First-principles data

(11-20) face of alpha-AlF3, ligand transfer F* + AlCl(CH3)2 → Cl* + AlF(CH3)2, which hands Cl to a top Al atom (originally bonded to 5 F), cell area 1.39 nm²
functional: transition-state theory on r2SCAN+rVV10
remark: this method missed its lab check on barriers; a higher saddle may lie on the way; a lower path may exist; the products lie above the transition state
log10(k/s⁻¹) from the adsorbed state at 150 °C: 10.4
log10(k/s⁻¹) from the adsorbed state at 250 °C: 10.8
log10(k/s⁻¹) from the adsorbed state at 350 °C: 11.0

unsupported (0001) nanosheet of 7 cation layers taken from the wurtzite polymorph of GaN (P6_3mc), 2×2 supercell, 3 OH⁻ added on the face P points toward and 3 H⁺ on the opposite face, 1 substitutional Al_Ga per 35 Å² in the outermost cation layer of the face P points toward
functional: r2SCAN on r2SCAN+rVV10 geometries
remark: not checked against measurements
solution energy (taking up wurtzite AlN and giving off wurtzite GaN): -0.475 eV per Al